formula & symmetry & case & functional & theoretical lowest direct bandgap [eV] & observed \\
\hline
Cs$_{2}$Al$_{2}$P$_{2}$S & C2/m, monoclinic & - & DFT-HSE06 & 2.828 & - \\
(100) ordered Cd$_{0.2}$Zn$_{0.8}$O surface & I-4, tetragonal & 11.0 Å thin film & HSE03 & 1.931 & - \\
(010) ordered In$_{0.5}$Al$_{0.5}$N surface & Pna2$_{1}$, orthorhombic & 6.6 Å thin film & AM05 & 1.407 & In0.5Al0.5N (alloy, wurtzite, P63mc): optical gap = 2.56 eV (film, sputtered on sapphire, degenerate n-type 10^20-10^21 cm-3, Burstein-Moss shifted) \\
CrFeSi & F-43m, cubic & - & MS2 & 0.980 & - \\
LiZnCl$_{3}$ & C2/m, monoclinic & two-dimensional (2D) nanosheet, number of layers: 2 & HSE06+D3 & 6.107 & - \\
CsKPdH$_{4}$ & I-4m2, tetragonal & - & DFT-HSE06 & 3.722 & - \\
(100) CsTaSBr$_{4}$ surface & C2, monoclinic & 16.9 Å thin film & vdW-DF-cx & 2.068 & - \\
(11-20) CaHgO$_{2}$ surface & R-3m, rhombohedral & 3.6 Å thin film & DFT-HSE06 & 4.528 & - \\
Cs$_{2}$NaScH$_{6}$ & - & thin film exposing the (110) face, thickness of about 9 Å, with substitution of the outermost H by Br & HSEsol & 2.242 & - \\
KAuBr$_{3}$ & C2/m, monoclinic & - & HISS & 1.544 & - \\
(100) cesium strontium chloride surface & P4/mbm, tetragonal & 3.9 Å thin film & PBEsol+D4+SOC & 4.260 & - \\
(100) YbMgGe surface & Pnma, orthorhombic & 3.6 Å thin film & HISS & 0.723 & - \\